First-principles data

Formula, System, Theory, Remark, Electron affinity (EA) [eV]
SnS2, "sheet, two layers, parallel, S over a deeper S", LDA, -, 5.6
GeBrI, "sheet, two layers, parallel, I over Ge", HSE06, doubtful, 4.2
Y2Te2Se, atomically thin sheet, LDA, -, 5.2
ZrS2 (zirconium(IV) sulfide), "atomically thin sheet, 2L, θ = 180°, S aligned over a deeper S atom", PBE, doubtful, 5.4
CdInAlS4, "atomically thin sheet, 2L, θ = 180°, S aligned over a deeper S atom", r2SCAN+rVV10, doubtful, 3.9
InGaO2, "atomically thin sheet, bilayer, one layer rotated by 180°, O at the hollow site", PBE, doubtful: the smearing may have much effect on the result, 7.1
PtO2 (platinum(IV) oxide), "atomically thin sheet, untwisted bilayer, O over a subsurface O site of the other layer", HSE06@PBE, -, 5.1
WSeTe, "atomically thin sheet, 180°-twisted bilayer, Te-on-W stacking", rev-vdW-DF2, doubtful, 4.7
InS (indium monosulfide), "atomically thin sheet, bilayer, parallel stacking, S over S", r2SCAN+D3(BJ), -, 4.5
PtSSe, "atomically thin sheet, 180°-twisted bilayer, Se-on-S stacking", LDA, doubtful, 5.5
GaTe, sheet, LDA, -, 4.1
InGaS2, "sheet, two layers, turned 180°, S over S", PBE+D3(BJ), doubtful, 4.8
GeSe (germanium monoselenide), "atomically thin sheet, bilayer, parallel stacking, Ge over Se", PBE+SOC, doubtful, 4.1
Bi2Se2Te, "atomically thin sheet, bilayer, parallel stacking, Se over Se", r2SCAN+D3(BJ), -, 4.7
SnBiSbTe4, "atomically thin sheet, untwisted bilayer, Te over a subsurface Te site of the other layer", optB88-vdW, doubtful, 4.7
PbCl2 (lead dichloride), "atomically thin sheet, bilayer, parallel stacking, Cl over Pb", PBEsol, -, 4.3
Al2SeS, "sheet, two layers, parallel, Se over a hollow", PBE+D3(BJ), doubtful, 4.1
MoTe2 (molybdenum ditelluride), "atomically thin sheet, 180°-twisted bilayer, Te-on-Te stacking", rev-vdW-DF2, -, 4.0
BiSbTe3, "atomically thin sheet, 180°-twisted bilayer, Te-on-Te stacking", HSE06, doubtful, 4.1
InGaSSe, atomically thin sheet, HSE06+D3(BJ), doubtful, 4.0
GaSe (gallium(II) selenide), "atomically thin sheet, bilayer, one layer rotated by 180°, Se at the hollow site", LAK, -, 3.4
GeSc2Se2Te2, "atomically thin sheet, bilayer, parallel stacking, Se over Te", rev-vdW-DF2, doubtful, 5.4
BiSbSe3, "atomically thin sheet, 180°-twisted bilayer, Se-on-Sb stacking", r2SCAN+D3(BJ), doubtful, 4.9
PtTe2 (platinum ditelluride), atomically thin sheet, PBE+D3(BJ), -, 4.0